Calculated properties

r2SCAN-D4//ωB97X-D3(BJ) gives the gas-phase dissociative electron attachment e⁻ + SnCpMe3 → SnMe3⁻ + Cp (remark: not checked against measurements) an E_th (thermochemical, 0 K) of 0.74 eV.
PBE0-D3(BJ)//ωB97X-D3(BJ) predicts that the gas-phase ion-pair formation e⁻ + Nb(NtBu)(NEt2)3 → Nb(NEt2)3⁺ (rearranged) + NtBu⁻ + e⁻ (remark: not checked against measurements) has an E_th (thermochemical, 0 K) of 10.09 eV.
B2GP-PLYP-D3(BJ)//ωB97X-D3(BJ) gives the gas-phase ion-pair formation e⁻ + Y(EtCp) → Y⁺ + EtCp⁻ + e⁻ (remark: not checked against measurements; a ground state's spin is unsure) an E_th (thermochemical, 0 K) of 8.58 eV.
CCSD(T)//ωB97X-D3(BJ) gives the electron-impact fragmentation of CH2FCl gas into the cation CHFCl⁺ and the atomic anion H⁻ (remark: not checked against measurements) an E_th (thermochemical, 0 K) of 11.90 eV.